{"compound": "Rb₂AlH₅", "space_group": "P4/mmm", "method": "HSE12", "remark": "doubtful: the differences between the cells may be largely numerical noise or rounding; without LO-TO splitting", "highest-frequency Γ mode without LO–TO splitting [cm⁻¹]": 1501}
{"compound": "Zn3Sn2S3Se2", "space_group": "R3m", "system": "at 2 GPa", "method": "PET-OMAD-S (machine-learned potential)", "remark": "without LO-TO splitting", "highest-frequency Γ mode without LO–TO splitting [cm⁻¹]": 259}
{"compound": "Cs₂Cu₂Cl₂IBr", "space_group": "Amm2", "system": "+3% uniaxial deformation along [001]", "method": "DFT (PBEsol)", "remark": "without LO-TO splitting", "highest-frequency Γ mode without LO–TO splitting [cm⁻¹]": 252}
{"compound": "CsRbK4Te2H2", "space_group": "I4/mmm", "system": "-4.5% uniaxial strain along [110]", "method": "DFT (PBEsol)", "remark": "without LO-TO splitting", "highest-frequency Γ mode without LO–TO splitting [cm⁻¹]": 842}
{"compound": "MnCuZn₆", "space_group": "P4/mmm", "system": "+2% biaxial strain parallel to (001)", "method": "hybrid DFT (HSE06)", "remark": "without LO-TO splitting", "highest-frequency Γ mode without LO–TO splitting [cm⁻¹]": 203}
{"compound": "CaAgYZn", "space_group": "P4mm", "method": "PET-OMat-S (machine-learned potential)", "remark": "without LO-TO splitting", "highest-frequency Γ mode without LO–TO splitting [cm⁻¹]": 174}
{"compound": "Rb₄AuBr₃", "space_group": "Cmmm", "method": "MACE-MPA-0 (machine-learned potential)", "remark": "without LO-TO splitting", "highest-frequency Γ mode without LO–TO splitting [cm⁻¹]": 91}
{"compound": "RbK₂ScCl₆", "space_group": "R-3", "system": "+1.5% axial strain along [11-20] at fixed cross-section", "method": "DFT (r2SCAN)", "remark": "without LO-TO splitting", "highest-frequency Γ mode without LO–TO splitting [cm⁻¹]": 279}
{"compound": "ordered PbSi₀.₅Ge₁.₅", "space_group": "Cm", "system": "6 GPa", "method": "DFT (PBEsol)", "remark": "without LO-TO splitting", "highest-frequency Γ mode without LO–TO splitting [cm⁻¹]": 409}
{"compound": "ordered Sc₀.₇₅In₀.₂₅N", "space_group": "Pmmm", "system": "-2.4% biaxial strain parallel to (010)", "method": "PET-OMat-S+D3(BJ) (machine-learned potential)", "remark": "without LO-TO splitting", "highest-frequency Γ mode without LO–TO splitting [cm⁻¹]": 649}
{"compound": "SnGeSi₄", "space_group": "P3m1", "system": "-0.8% uniaxial deformation along [0001]", "method": "DFT (PBEsol)", "remark": "without LO-TO splitting", "highest-frequency Γ mode without LO–TO splitting [cm⁻¹]": 484}
{"compound": "CsVS₂", "space_group": "C2/c", "method": "DFT (r2SCAN)", "remark": "doubtful: the run may have ended in a false, metastable or unconverged electronic or spin state; without LO-TO splitting", "highest-frequency Γ mode without LO–TO splitting [cm⁻¹]": 468}